First-principles data

PBEsol ΔSCF on r2SCAN+rVV10 geometries gives a C atom (in CH3F4W; bonded to 3 H and W) of the adsorbed product of the step O-WF5* + AlMe3 → O-WMeF4* + AlMe2F (earlier: WF6 binds at O-H and loses F as HF) on SiO2(101) (α-cristobalite, single SiOH: 4.9 nm⁻²) (coverage 0.61 per nm²) (remark: not checked against measurements; the product may have lower forms) a C 1s core-electron binding energy shift (ΔCEBE) relative to C attached to 3 H and Al in an isolated Al(CH3)3 molecule of 0.29 eV.
r2SCAN ΔSCF on r2SCAN+rVV10 geometries gives a C atom (in C6H14N; bonded to 3 H and C; one of 4 alike) of the adsorbed product of the step SiH3(NiPr2) → SiH3* + NiPr2* on W(110), with half a layer of O in threefold hollows (2×1) (coverage 0.88 per nm²) (remark: not checked against measurements; the product may have lower forms) an E_B(C 1s) + Φ(adsorbate-free surface) − E_B(C 1s, C bonded to 3 H and C in SiH3(NiPr2) gas) of -0.93 eV, a C 1s BE shift due to initial-state effects (reference: C attached to 3 H and one other C in an isolated SiH3(NiPr2) molecule, after addition of the work function of the surface without adsorbate) of 0.73 eV and a final-state contribution ΔE_final to the C 1s BE shift from C bonded to 3 H and C in gaseous SiH3(NiPr2) (vacuum-referenced by adding the adsorbate-free surface's work function) of -1.66 eV.
r2SCAN ΔSCF on r2SCAN+rVV10 geometries predicts that a C atom (bonded to 3 H and N; C-N 1.49 Å) of intact adsorbed Zr(NEtMe)4 on clean β-Si3N4(0001) surface (coverage 0.67 per nm²) (remark: not checked against measurements; the surface is metastable, as it has a lower form; partly dissociated, with a bond stretched by over 18%) has a ΔE_B C 1s relative to Zr(NEtMe)4 in the gas phase, C with 3 H and N neighbours, averaged over 4 atoms of -0.32 eV, an initial-state part of the C 1s shift (relative to C bonded to 3 H and N in gaseous Zr(NEtMe)4, a mean over 4 such atoms) of 0.73 eV and a final-state (screening) part of the C 1s shift (relative to C bonded to 3 H and N in gaseous Zr(NEtMe)4, a mean over 4 such atoms) of -1.05 eV.
HSE06 ΔSCF on r2SCAN+rVV10 geometries predicts that a C atom (in C5H5; bonded to H and 2 C; one of 4 alike) of the adsorbed product of the step Si-H* + CoCp2 → Si-C5H5* + CoH(C5H5) on dimerized Si(100) (2×1) with a monolayer of H, one on each dimer atom (coverage 0.85 per nm²) (remark: not checked against measurements; the product may have lower forms) has a C 1s chemical shift referenced to the carbon atom bonded to 4 H in the free CH4 molecule of -2.05 eV.
HSE06 ΔSCF on r2SCAN+rVV10 geometries predicts that a C atom (in a molecule with no bond to the surface; bonded to O and Ru; one of 3 alike) of intact adsorbed tricarbonyl(2,3-dimethylbutadiene)ruthenium on amorphous Al2O3 with a surface OH density of 7.2 nm⁻² (coverage 0.90 per nm²) (remark: not checked against measurements; one small patch, and a learned potential made the glass; the surface is metastable, as it has a lower form) has a core-level C 1s binding-energy shift (relative to C bonded to O and Ru in gaseous Ru(dmbd)(CO)3) of -0.14 eV.